Simulation summary

* atomic Zr adsorbed on Al-terminated D023-ZrAl3(110): rev-vdW-DF2 nearest surface Al distance from adsorbate Zr 2.67 Å, minimum Zr-Zr bond length between adsorbate and surface 3.84 Å